DFT results

Q: What does HSE06 (partly with r2SCAN force constants) + T-matrix and Boltzmann transport give for substitutional Au on the In site in ZnInGaO4 in R3m, rhombohedral (ordered structure, neutral defects, concentration 1 × 10²⁰ cm⁻³, directionally averaged) (remark: the same calculation in r2SCAN missed its lab check; the real, disordered material conducts heat much less well)?
A: The phonon thermal conductivity at 200 K is 34.0 W m⁻¹ K⁻¹, the phonon thermal conductivity at 400 K is 15.3 W m⁻¹ K⁻¹ and the phonon thermal conductivity at 600 K is 9.91 W m⁻¹ K⁻¹.

Task: estimate the HSE06 (partly with r2SCAN force constants) + T-matrix and Boltzmann transport result for In on Zn's site in zinc-blende ZnSe in F-43m (charge +1, no free-carrier scattering, 1e20 defects/cm³) (remark: the same calculation in r2SCAN missed its lab check on dopants that give free carriers; the defect's scattering is probably a little low).
Answer: phonon thermal conductivity at 200 K 23.2 W m⁻¹ K⁻¹, phonon thermal conductivity at 400 K 11.3 W m⁻¹ K⁻¹ and phonon thermal conductivity at 600 K 7.11 W m⁻¹ K⁻¹

Q: What does PBEsol (partly with r2SCAN force constants) + T-matrix and Boltzmann transport give for substitutional Cr on the Ga site in monoclinic Ga2O3 (octahedral Ga site, charge state +1, 2 unpaired electrons, no free-carrier scattering, 1×10²⁰ cm⁻³, direction-averaged) (remark: the same calculation in r2SCAN missed its lab check on dopants that give free carriers; the defect's scattering is probably a little low; leaves out scattering by the defect's spin or reorientation; the change in the bonds probably reaches beyond the atoms calculated; sensitive to a small gap between the defect's levels)?
A: The phonon thermal conductivity at 200 K is 24.1 W m⁻¹ K⁻¹, the phonon thermal conductivity at 400 K is 11.3 W m⁻¹ K⁻¹ and the phonon thermal conductivity at 600 K is 7.46 W m⁻¹ K⁻¹.

Task: estimate the r2SCAN + T-matrix and Boltzmann transport result for substitutional Na on the Ga site in GaN (q = +1, S = 3/2, n_def = 1×10²⁰ cm⁻³, without phonon–carrier scattering, orientational average) (remark: this method missed its lab check on dopants that give free carriers; the defect's scattering is probably a little low; leaves out scattering by the defect's spin or reorientation; the change in the bonds probably reaches beyond the atoms calculated; sensitive to a small gap between the defect's levels).
Answer: phonon thermal conductivity at 200 K 114 W m⁻¹ K⁻¹, phonon thermal conductivity at 400 K 69.0 W m⁻¹ K⁻¹ and phonon thermal conductivity at 600 K 52.5 W m⁻¹ K⁻¹